Simulation summary

[r2SCAN] MgPSe2Br (C2/m, no. 12) (remark: doubtful): hole mass (harmonic mean over directions) = 0.895 m_e
[PBEsol] Sr4GeS5 (I4/mmm, no. 139): bulk modulus = 56 GPa
[PET-OMat-S+D3(BJ) (machine-learned potential)] ScInY2N4 (C2/m, no. 12) (remark: without LO-TO splitting): top optical phonon = 579 cm⁻¹
[LDA] InCu (Cmcm, no. 63): density of states within about 0.2 eV of the Fermi level = 0.349 states/eV per atom, mean Fermi velocity = 10.60 10⁵ m/s
[HSE06] ZrTiAs (I4/mmm, no. 139), under 10 GPa: lowest optical phonon at the zone centre (negative if imaginary) = 128.5 cm⁻¹
[LDA] ScKTe2 (P-421m): volume = 30.6 Å³ per atom
[r2SCAN] Fe2Co2Al (R-3m, no. 166): volume = 11.6 Å³ per atom
[vdW-DF-cx] InGe2 (C2/m, no. 12): energy of formation = 0.14 eV per atom
[PBEsol+DMFT] PtPd2 (I4/mmm, no. 139): largest lasting moment of a d shell in the paramagnet = 0.100 μB, largest instantaneous moment of a d shell = 0.741 μB, mass enhancement of the quasiparticles = 1.114
[r2SCAN] ZrNbTiN3 (P-3m1, no. 164): density = 7.074 g/cm³, mean distance to the nearest neighbour = 2.184 Å, lattice constant a = 3.029 Å, lattice constant c = 16.18 Å, mean distance from the Ti site to its 6 nearest neighbours = 2.157 Å
[r2SCAN] Pt4Pd6LiZn (I4/mmm, no. 139): density of states within about 0.4 eV of the Fermi level = 1.075 states/eV per atom
[AM05] LaO2 (C2/m, no. 12) (remark: doubtful: it includes the strain energy of another functional's geometry): energy relative to the Immm structure = -65.42 meV/atom